Relaxed structures from a DFT study of Si2H6 adsorbed on bare Cu(100)

They can include metastable forms and reference structures, such as a clean host or a free molecule. Learned potentials proposed many of the starting structures, and made any amorphous part.

A slab (Cu64H6Si2), relaxed in r2SCAN+rVV10 with the first 32 atoms held:
72
Lattice="10.07 0 0 0 10.07 0 0 0 26" pbc="T T F"
Cu 1.259 1.259 5
Cu 3.776 1.259 5
Cu 6.294 1.259 5
Cu 8.811 1.259 5
Cu 1.259 3.776 5
Cu 3.776 3.776 5
Cu 6.294 3.776 5
Cu 8.811 3.776 5
Cu 1.259 6.294 5
Cu 3.776 6.294 5
Cu 6.294 6.294 5
Cu 8.811 6.294 5
Cu 1.259 8.811 5
Cu 3.776 8.811 5
Cu 6.294 8.811 5
Cu 8.811 8.811 5
Cu 0 0 6.78
Cu 2.518 0 6.78
Cu 5.035 0 6.78
Cu 7.553 0 6.78
Cu 0 2.518 6.78
Cu 2.518 2.518 6.78
Cu 5.035 2.518 6.78
Cu 7.553 2.518 6.78
Cu 0 5.035 6.78
Cu 2.518 5.035 6.78
Cu 5.035 5.035 6.78
Cu 7.553 5.035 6.78
Cu 0 7.553 6.78
Cu 2.518 7.553 6.78
Cu 5.035 7.553 6.78
Cu 7.553 7.553 6.78
Cu 1.254 6.294 8.543
Cu 1.261 1.259 8.567
Cu 3.778 1.259 8.57
Cu 6.29 1.259 8.56
Cu 8.815 1.259 8.562
Cu 1.261 3.768 8.556
Cu 3.783 3.78 8.565
Cu 6.295 3.801 8.597
Cu 8.802 3.784 8.571
Cu 3.796 6.294 8.576
Cu 8.793 6.294 8.572
Cu 1.261 8.82 8.556
Cu 3.783 8.809 8.565
Cu 6.295 8.787 8.596
Cu 8.802 8.804 8.571
Cu 6.296 6.294 8.651
Cu 5.04 0.008 10.31
Cu 7.552 0.018 10.291
Cu 10.069 -0.001 10.288
Cu 2.52 2.521 10.289
Cu 5.04 2.51 10.31
Cu 7.552 2.5 10.29
Cu 10.069 2.519 10.288
Cu 0.033 5.035 10.277
Cu 2.479 5.042 10.284
Cu 2.479 7.546 10.284
Cu 0.033 7.553 10.277
Cu 2.52 10.067 10.289
Cu 4.969 5.001 10.399
Cu 7.608 5.004 10.401
Cu 4.968 7.587 10.399
Cu 7.608 7.584 10.401
H 4.971 4.629 11.972
H 4.969 7.96 11.972
H 7.983 4.963 12.057
H 7.979 7.632 12.057
Si 5.085 6.294 12.324
Si 7.386 6.297 12.638
H 4.163 6.294 13.489
H 8.045 6.298 13.977

A slab (Cu64H6Si2), relaxed in r2SCAN+rVV10 with the first 32 atoms held:
72
Lattice="10.07 0 0 0 10.07 0 0 0 26" pbc="T T F"
Cu 1.259 1.259 5
Cu 3.776 1.259 5
Cu 6.294 1.259 5
Cu 8.811 1.259 5
Cu 1.259 3.776 5
Cu 3.776 3.776 5
Cu 6.294 3.776 5
Cu 8.811 3.776 5
Cu 1.259 6.294 5
Cu 3.776 6.294 5
Cu 6.294 6.294 5
Cu 8.811 6.294 5
Cu 1.259 8.811 5
Cu 3.776 8.811 5
Cu 6.294 8.811 5
Cu 8.811 8.811 5
Cu 0 0 6.78
Cu 2.518 0 6.78
Cu 5.035 0 6.78
Cu 7.553 0 6.78
Cu 0 2.518 6.78
Cu 2.518 2.518 6.78
Cu 5.035 2.518 6.78
Cu 7.553 2.518 6.78
Cu 0 5.035 6.78
Cu 2.518 5.035 6.78
Cu 5.035 5.035 6.78
Cu 7.553 5.035 6.78
Cu 0 7.553 6.78
Cu 2.518 7.553 6.78
Cu 5.035 7.553 6.78
Cu 7.553 7.553 6.78
Cu 1.254 1.261 8.567
Cu 3.77 1.255 8.559
Cu 6.296 1.256 8.552
Cu 8.816 1.264 8.562
Cu 1.256 3.777 8.571
Cu 3.776 3.78 8.563
Cu 6.296 3.797 8.589
Cu 8.8 3.788 8.583
Cu 1.264 6.29 8.566
Cu 3.796 6.297 8.597
Cu 6.281 6.287 8.624
Cu 8.803 6.284 8.573
Cu 1.264 8.816 8.564
Cu 3.787 8.798 8.578
Cu 6.287 8.798 8.571
Cu 8.817 8.816 8.56
Cu 2.515 0.003 10.291
Cu 5.036 0.023 10.286
Cu 7.552 0.008 10.285
Cu 10.068 0.001 10.297
Cu 2.518 2.517 10.288
Cu 5.036 2.473 10.289
Cu 7.546 2.49 10.295
Cu 10.068 2.522 10.297
Cu 0.005 5.042 10.312
Cu 2.506 5.034 10.319
Cu 0.011 7.554 10.287
Cu 2.506 7.552 10.291
Cu 7.592 7.591 10.293
Cu 4.993 4.97 10.384
Cu 7.571 5.028 10.418
Cu 5.05 7.595 10.414
H 4.551 4.947 11.919
H 7.873 5.246 12.005
H 4.832 8.066 12.073
Si 6.224 5.21 12.323
Si 5.853 7.402 13.041
H 7.062 8.267 13.082
H 6.253 4.211 13.425
H 5.13 7.502 14.341

A slab (Cu64H6Si2), relaxed in r2SCAN+rVV10 with the first 32 atoms held:
72
Lattice="10.07 0 0 0 10.07 0 0 0 26" pbc="T T F"
Cu 1.259 1.259 5
Cu 3.776 1.259 5
Cu 6.294 1.259 5
Cu 8.811 1.259 5
Cu 1.259 3.776 5
Cu 3.776 3.776 5
Cu 6.294 3.776 5
Cu 8.811 3.776 5
Cu 1.259 6.294 5
Cu 3.776 6.294 5
Cu 6.294 6.294 5
Cu 8.811 6.294 5
Cu 1.259 8.811 5
Cu 3.776 8.811 5
Cu 6.294 8.811 5
Cu 8.811 8.811 5
Cu 0 0 6.78
Cu 2.518 0 6.78
Cu 5.035 0 6.78
Cu 7.553 0 6.78
Cu 0 2.518 6.78
Cu 2.518 2.518 6.78
Cu 5.035 2.518 6.78
Cu 7.553 2.518 6.78
Cu 0 5.035 6.78
Cu 2.518 5.035 6.78
Cu 5.035 5.035 6.78
Cu 7.553 5.035 6.78
Cu 0 7.553 6.78
Cu 2.518 7.553 6.78
Cu 5.035 7.553 6.78
Cu 7.553 7.553 6.78
Cu 8.808 1.255 8.544
Cu 6.297 8.816 8.544
Cu 1.269 1.268 8.57
Cu 3.786 1.282 8.595
Cu 6.285 1.271 8.585
Cu 1.27 3.773 8.556
Cu 3.76 3.753 8.599
Cu 6.284 3.77 8.57
Cu 8.826 3.792 8.569
Cu 1.275 6.318 8.598
Cu 3.765 6.298 8.556
Cu 6.279 6.278 8.568
Cu 8.822 6.301 8.57
Cu 1.25 8.788 8.595
Cu 3.767 8.802 8.57
Cu 8.82 8.8 8.585
Cu 2.518 0 10.289
Cu 7.553 0.001 10.293
Cu 10.068 0.031 10.29
Cu 7.599 2.517 10.296
Cu 10.039 2.514 10.291
Cu 0.031 5.015 10.34
Cu 7.553 5.035 10.282
Cu 5.004 5.056 10.341
Cu 5.066 7.557 10.291
Cu 7.506 7.553 10.296
Cu 5.038 10.04 10.29
Cu 2.422 2.474 10.406
Cu 5.142 2.489 10.412
Cu 2.517 5.035 10.4
Cu 2.613 7.596 10.404
Cu 9.963 7.582 10.413
Si 3.777 3.697 11.951
Si 1.259 6.374 11.952
H 2.609 2.586 12.067
H 4.953 2.584 12.055
H 0.083 7.488 12.056
H 2.427 7.481 12.069
H 3.8 4.11 13.382
H 1.232 5.958 13.382

A slab (Cu64H6Si2), relaxed in rev-vdW-DF2 with the first 32 atoms held:
72
Lattice="10.204 0 0 0 10.204 0 0 0 26.3458" pbc="T T F"
Cu 1.276 1.276 5.066
Cu 3.826 1.276 5.066
Cu 6.378 1.276 5.066
Cu 8.928 1.276 5.066
Cu 1.276 3.826 5.066
Cu 3.826 3.826 5.066
Cu 6.378 3.826 5.066
Cu 8.928 3.826 5.066
Cu 1.276 6.378 5.066
Cu 3.826 6.378 5.066
Cu 6.378 6.378 5.066
Cu 8.928 6.378 5.066
Cu 1.276 8.928 5.066
Cu 3.826 8.928 5.066
Cu 6.378 8.928 5.066
Cu 8.928 8.928 5.066
Cu 0 0 6.87
Cu 2.551 0 6.87
Cu 5.102 0 6.87
Cu 7.653 0 6.87
Cu 0 2.551 6.87
Cu 2.551 2.551 6.87
Cu 5.102 2.551 6.87
Cu 7.653 2.551 6.87
Cu 0 5.102 6.87
Cu 2.551 5.102 6.87
Cu 5.102 5.102 6.87
Cu 7.653 5.102 6.87
Cu 0 7.653 6.87
Cu 2.551 7.653 6.87
Cu 5.102 7.653 6.87
Cu 7.653 7.653 6.87
Cu 1.276 1.298 8.689
Cu 3.822 1.284 8.678
Cu 6.378 1.275 8.678
Cu 8.933 1.284 8.678
Cu 3.803 3.826 8.705
Cu 6.378 3.823 8.668
Cu 8.953 3.826 8.705
Cu 1.276 6.361 8.683
Cu 3.821 6.37 8.679
Cu 6.378 6.382 8.671
Cu 8.934 6.37 8.679
Cu 1.276 8.926 8.652
Cu 3.838 8.931 8.665
Cu 6.378 8.929 8.678
Cu 8.918 8.931 8.665
Cu 1.276 3.827 8.758
Cu 5.099 0.002 10.425
Cu 7.657 0.002 10.425
Cu 5.112 2.555 10.442
Cu 7.644 2.555 10.442
Cu 5.12 5.1 10.423
Cu 7.635 5.1 10.423
Cu -0.001 7.684 10.407
Cu 2.552 7.684 10.407
Cu 5.1 7.651 10.425
Cu 7.655 7.651 10.425
Cu 0.007 10.167 10.414
Cu 2.545 10.167 10.414
Cu 2.583 2.497 10.529
Cu 10.173 2.497 10.529
Cu 2.588 5.157 10.511
Cu 10.168 5.157 10.511
H 2.926 2.478 12.128
H 9.83 2.478 12.128
H 0.004 5.514 12.261
H 2.55 5.512 12.261
Si 1.276 2.606 12.493
Si 1.277 4.901 12.912
H 1.276 1.658 13.648
H 1.277 5.49 14.294

A slab (Cu64H6Si2), relaxed in vdW-DF2 with the first 32 atoms held:
72
Lattice="10.6168 0 0 0 10.6168 0 0 0 27.4118" pbc="T T F"
Cu 1.327 1.327 5.271
Cu 3.981 1.327 5.271
Cu 6.636 1.327 5.271
Cu 9.289 1.327 5.271
Cu 1.327 3.981 5.271
Cu 3.981 3.981 5.271
Cu 6.636 3.981 5.271
Cu 9.289 3.981 5.271
Cu 1.327 6.636 5.271
Cu 3.981 6.636 5.271
Cu 6.636 6.636 5.271
Cu 9.289 6.636 5.271
Cu 1.327 9.289 5.271
Cu 3.981 9.289 5.271
Cu 6.636 9.289 5.271
Cu 9.289 9.289 5.271
Cu 0 0 7.148
Cu 2.655 0 7.148
Cu 5.308 0 7.148
Cu 7.963 0 7.148
Cu 0 2.655 7.148
Cu 2.655 2.655 7.148
Cu 5.308 2.655 7.148
Cu 7.963 2.655 7.148
Cu 0 5.308 7.148
Cu 2.655 5.308 7.148
Cu 5.308 5.308 7.148
Cu 7.963 5.308 7.148
Cu 0 7.963 7.148
Cu 2.655 7.963 7.148
Cu 5.308 7.963 7.148
Cu 7.963 7.963 7.148
Cu 1.327 1.328 9.034
Cu 3.983 1.327 9.033
Cu 6.636 1.327 9.033
Cu 9.289 1.327 9.033
Cu 1.327 3.982 9.037
Cu 3.984 3.982 9.033
Cu 6.636 3.982 9.032
Cu 9.288 3.982 9.033
Cu 1.327 6.636 9.033
Cu 3.983 6.637 9.032
Cu 6.636 6.636 9.033
Cu 9.289 6.637 9.033
Cu 1.327 9.29 9.03
Cu 3.985 9.29 9.031
Cu 6.636 9.29 9.033
Cu 9.287 9.29 9.031
Cu 2.66 5.31 10.85
Cu -0.001 7.967 10.849
Cu 2.655 7.967 10.849
Cu 5.309 0 10.855
Cu 7.963 0 10.855
Cu 2.659 2.654 10.851
Cu 5.311 2.655 10.855
Cu 7.961 2.655 10.855
Cu 10.612 2.654 10.851
Cu 5.311 5.308 10.855
Cu 7.961 5.308 10.854
Cu 10.612 5.31 10.85
Cu 5.309 7.963 10.855
Cu 7.963 7.963 10.855
Cu -0.001 10.614 10.85
Cu 2.655 10.614 10.85
H 0.126 2.316 13.834
H 2.528 2.315 13.834
H 0.127 5.728 13.84
H 2.53 5.728 13.839
Si 1.327 2.833 14.54
Si 1.328 5.208 14.543
H 1.327 2.304 15.927
H 1.329 5.732 15.931

A slab (Cu64H6Si2), relaxed in RPBE with the first 32 atoms held:
72
Lattice="10.3882 0 0 0 10.3882 0 0 0 26.8216" pbc="T T F"
Cu 1.299 1.299 5.158
Cu 3.895 1.299 5.158
Cu 6.493 1.299 5.158
Cu 9.089 1.299 5.158
Cu 1.299 3.895 5.158
Cu 3.895 3.895 5.158
Cu 6.493 3.895 5.158
Cu 9.089 3.895 5.158
Cu 1.299 6.493 5.158
Cu 3.895 6.493 5.158
Cu 6.493 6.493 5.158
Cu 9.089 6.493 5.158
Cu 1.299 9.089 5.158
Cu 3.895 9.089 5.158
Cu 6.493 9.089 5.158
Cu 9.089 9.089 5.158
Cu 0 0 6.994
Cu 2.598 0 6.994
Cu 5.194 0 6.994
Cu 7.792 0 6.994
Cu 0 2.598 6.994
Cu 2.598 2.598 6.994
Cu 5.194 2.598 6.994
Cu 7.792 2.598 6.994
Cu 0 5.194 6.994
Cu 2.598 5.194 6.994
Cu 5.194 5.194 6.994
Cu 7.792 5.194 6.994
Cu 0 7.792 6.994
Cu 2.598 7.792 6.994
Cu 5.194 7.792 6.994
Cu 7.792 7.792 6.994
Cu 3.886 1.311 8.838
Cu 6.493 1.298 8.831
Cu 9.099 1.311 8.838
Cu 6.493 3.892 8.823
Cu 1.299 6.471 8.841
Cu 3.889 6.482 8.836
Cu 6.493 6.497 8.826
Cu 9.097 6.482 8.836
Cu 1.299 9.088 8.805
Cu 3.908 9.091 8.817
Cu 6.493 9.089 8.833
Cu 9.078 9.091 8.817
Cu 1.299 1.327 8.85
Cu 1.299 3.893 8.919
Cu 3.866 3.893 8.866
Cu 9.119 3.893 8.866
Cu 5.191 0.001 10.597
Cu 7.795 0.001 10.597
Cu 5.203 2.6 10.614
Cu 7.783 2.6 10.614
Cu 5.212 5.193 10.596
Cu 7.774 5.192 10.596
Cu 2.599 7.821 10.577
Cu 5.192 7.789 10.6
Cu 7.793 7.789 10.6
Cu 10.387 7.821 10.577
Cu 0.006 10.348 10.584
Cu 2.592 10.348 10.584
Cu 2.622 2.545 10.735
Cu 10.364 2.545 10.735
Cu 2.629 5.25 10.7
Cu 10.356 5.25 10.7
H 2.934 2.52 12.356
H 10.051 2.52 12.356
H 0.048 5.594 12.559
H 2.551 5.593 12.559
Si 1.298 2.673 12.724
Si 1.299 4.966 13.216
H 1.298 1.719 13.882
H 1.299 5.481 14.632

A slab (Cu64H6Si2), relaxed in rev-vdW-DF2 with the first 32 atoms held:
72
Lattice="10.204 0 0 0 10.204 0 0 0 26.3458" pbc="T T F"
Cu 1.276 1.276 5.066
Cu 3.826 1.276 5.066
Cu 6.378 1.276 5.066
Cu 8.928 1.276 5.066
Cu 1.276 3.826 5.066
Cu 3.826 3.826 5.066
Cu 6.378 3.826 5.066
Cu 8.928 3.826 5.066
Cu 1.276 6.378 5.066
Cu 3.826 6.378 5.066
Cu 6.378 6.378 5.066
Cu 8.928 6.378 5.066
Cu 1.276 8.928 5.066
Cu 3.826 8.928 5.066
Cu 6.378 8.928 5.066
Cu 8.928 8.928 5.066
Cu 0 0 6.87
Cu 2.551 0 6.87
Cu 5.102 0 6.87
Cu 7.653 0 6.87
Cu 0 2.551 6.87
Cu 2.551 2.551 6.87
Cu 5.102 2.551 6.87
Cu 7.653 2.551 6.87
Cu 0 5.102 6.87
Cu 2.551 5.102 6.87
Cu 5.102 5.102 6.87
Cu 7.653 5.102 6.87
Cu 0 7.653 6.87
Cu 2.551 7.653 6.87
Cu 5.102 7.653 6.87
Cu 7.653 7.653 6.87
Cu 1.285 1.284 8.68
Cu 3.836 1.301 8.707
Cu 6.369 1.288 8.696
Cu 8.924 1.27 8.654
Cu 1.287 3.822 8.665
Cu 3.811 3.804 8.705
Cu 6.367 3.82 8.681
Cu 8.943 3.843 8.679
Cu 1.292 6.401 8.705
Cu 3.815 6.382 8.665
Cu 6.364 6.362 8.678
Cu 8.94 6.384 8.681
Cu 1.266 8.904 8.708
Cu 3.817 8.921 8.68
Cu 6.382 8.935 8.654
Cu 8.938 8.917 8.696
Cu 2.551 0 10.425
Cu 7.653 0 10.43
Cu 10.202 0.029 10.426
Cu 10.17 2.545 10.425
Cu 7.699 2.55 10.431
Cu 7.653 5.102 10.418
Cu 5.137 7.66 10.425
Cu 7.607 7.654 10.431
Cu 5.105 10.175 10.426
Cu 2.451 2.504 10.531
Cu 5.212 2.519 10.541
Cu 0.032 5.077 10.472
Cu 2.551 5.102 10.525
Cu 5.071 5.128 10.472
Cu 2.652 7.701 10.532
Cu 10.094 7.686 10.541
Si 3.823 3.769 12.097
Si 1.279 6.436 12.097
H 2.659 2.654 12.214
H 4.999 2.656 12.203
H 0.104 7.549 12.203
H 2.443 7.55 12.215
H 3.843 4.204 13.532
H 1.259 6 13.533

A slab (Cu64H6Si2), relaxed in vdW-DF2 with the first 32 atoms held:
72
Lattice="10.6168 0 0 0 10.6168 0 0 0 27.4118" pbc="T T F"
Cu 1.327 1.327 5.271
Cu 3.981 1.327 5.271
Cu 6.636 1.327 5.271
Cu 9.289 1.327 5.271
Cu 1.327 3.981 5.271
Cu 3.981 3.981 5.271
Cu 6.636 3.981 5.271
Cu 9.289 3.981 5.271
Cu 1.327 6.636 5.271
Cu 3.981 6.636 5.271
Cu 6.636 6.636 5.271
Cu 9.289 6.636 5.271
Cu 1.327 9.289 5.271
Cu 3.981 9.289 5.271
Cu 6.636 9.289 5.271
Cu 9.289 9.289 5.271
Cu 0 0 7.148
Cu 2.655 0 7.148
Cu 5.308 0 7.148
Cu 7.963 0 7.148
Cu 0 2.655 7.148
Cu 2.655 2.655 7.148
Cu 5.308 2.655 7.148
Cu 7.963 2.655 7.148
Cu 0 5.308 7.148
Cu 2.655 5.308 7.148
Cu 5.308 5.308 7.148
Cu 7.963 5.308 7.148
Cu 0 7.963 7.148
Cu 2.655 7.963 7.148
Cu 5.308 7.963 7.148
Cu 7.963 7.963 7.148
Cu 1.339 1.338 9.021
Cu 6.629 1.339 9.044
Cu 9.284 1.322 8.991
Cu 1.353 3.985 9.022
Cu 6.613 3.973 9.042
Cu 9.316 4.014 9.033
Cu 3.956 6.632 9.022
Cu 6.61 6.604 9.033
Cu 9.313 6.644 9.042
Cu 3.97 9.28 9.021
Cu 6.642 9.295 8.991
Cu 9.297 9.278 9.045
Cu 3.999 1.368 9.071
Cu 3.958 3.963 9.056
Cu 1.351 6.654 9.055
Cu 1.31 9.249 9.071
Cu 2.654 0 10.829
Cu 7.963 0 10.844
Cu 10.612 0.043 10.835
Cu 10.576 2.644 10.832
Cu 8.027 2.653 10.84
Cu 7.963 5.309 10.828
Cu 5.349 7.973 10.832
Cu 7.899 7.964 10.84
Cu 5.314 10.574 10.835
Cu 2.529 2.574 10.935
Cu 0.064 5.279 10.908
Cu 5.245 5.338 10.908
Cu 2.78 8.042 10.934
Cu 5.463 2.579 10.954
Cu 2.655 5.308 11.007
Cu 10.462 8.038 10.955
H 2.858 2.919 12.704
H 5.151 2.927 12.681
Si 3.998 3.989 12.659
Si 1.308 6.628 12.658
H 0.157 7.694 12.681
H 2.45 7.696 12.703
H 4.024 4.457 14.075
H 1.281 6.161 14.075

A slab (Cu64H6Si2), relaxed in RPBE with the first 32 atoms held:
72
Lattice="10.3882 0 0 0 10.3882 0 0 0 26.8216" pbc="T T F"
Cu 1.299 1.299 5.158
Cu 3.895 1.299 5.158
Cu 6.493 1.299 5.158
Cu 9.089 1.299 5.158
Cu 1.299 3.895 5.158
Cu 3.895 3.895 5.158
Cu 6.493 3.895 5.158
Cu 9.089 3.895 5.158
Cu 1.299 6.493 5.158
Cu 3.895 6.493 5.158
Cu 6.493 6.493 5.158
Cu 9.089 6.493 5.158
Cu 1.299 9.089 5.158
Cu 3.895 9.089 5.158
Cu 6.493 9.089 5.158
Cu 9.089 9.089 5.158
Cu 0 0 6.994
Cu 2.598 0 6.994
Cu 5.194 0 6.994
Cu 7.792 0 6.994
Cu 0 2.598 6.994
Cu 2.598 2.598 6.994
Cu 5.194 2.598 6.994
Cu 7.792 2.598 6.994
Cu 0 5.194 6.994
Cu 2.598 5.194 6.994
Cu 5.194 5.194 6.994
Cu 7.792 5.194 6.994
Cu 0 7.792 6.994
Cu 2.598 7.792 6.994
Cu 5.194 7.792 6.994
Cu 7.792 7.792 6.994
Cu 1.312 1.312 8.837
Cu 9.085 1.293 8.806
Cu 1.315 3.895 8.826
Cu 6.478 3.889 8.84
Cu 9.108 3.917 8.836
Cu 3.88 6.494 8.826
Cu 6.475 6.471 8.835
Cu 9.104 6.5 8.84
Cu 3.882 9.077 8.837
Cu 6.497 9.096 8.806
Cu 3.907 1.329 8.866
Cu 6.481 1.314 8.854
Cu 3.876 3.874 8.864
Cu 1.319 6.514 8.863
Cu 1.288 9.06 8.866
Cu 9.102 9.075 8.855
Cu 2.597 0 10.593
Cu 7.791 0 10.604
Cu 10.385 0.033 10.597
Cu 7.841 2.596 10.603
Cu 10.354 2.594 10.597
Cu 7.791 5.194 10.592
Cu 5.229 7.795 10.597
Cu 7.742 7.793 10.603
Cu 5.198 10.356 10.597
Cu 2.497 2.554 10.727
Cu 5.308 2.568 10.736
Cu 0.043 5.176 10.663
Cu 2.597 5.194 10.741
Cu 5.152 5.213 10.663
Cu 2.698 7.835 10.726
Cu 10.275 7.821 10.736
Si 3.895 3.819 12.303
Si 1.3 6.57 12.304
H 2.736 2.701 12.427
H 5.075 2.712 12.412
H 0.119 7.677 12.412
H 2.458 7.687 12.427
H 3.923 4.242 13.746
H 1.271 6.147 13.746
